DFT results

compound & system & functional & maximum displacement of a substrate atom due to all N atoms in the supercell [Å] & host deformation energy E$_{def}$ (per cell, all N atoms combined) [eV] \\
\hline
atomic N adsorbate on the Sc-terminated ScSi (010) facet & axes c < a < b, the most weakly bound atom of an adsorbed layer of 10.3 N atoms/nm² (6 per cell), with the others left on the surface, most stable site & rev-vdW-DF2 & 0.99 & 4.99 \\